Computed values

Calculations on N on Se's site in YScO2Se (space group P21/m) (in the growth that favours it most) with r2SCAN with HSE06 band edges (remark: further charges may be stable) yield a formation energy (charge +3, Fermi level at VBM) of 3.63 eV, a formation energy (charge +2, Fermi level at VBM) of 2.96 eV, a formation energy (charge +1, Fermi level at VBM) of 3.24 eV, a formation energy (charge 0, Fermi level at VBM) of 4.17 eV and a formation energy (charge -1, Fermi level at VBM) of 5.08 eV.
With r2SCAN with HSE06 band edges, we obtain for a Sb-on-Se substitution in FeSe2 (space group Pa-3) (in the growth that favours it most) a formation energy (charge 0, Fermi level at VBM) of 2.21 eV and a formation energy (charge -1, Fermi level at VBM) of 3.37 eV.